Mn2SnO4 (Fd-3m): calculated and measured properties

### Net moment
| source | value | notes |
|---|---|---|
| r2SCAN+U | 0 μB/atom | calculated |
| measured | 0.0529 μB | saturation moment per atom, inverse spinel, low temperature, canted spins |
| measured | 0.05 μB | saturation moment per atom, spinel |
| measured | 0.0543 μB | saturation moment per atom, spinel, magnetisation |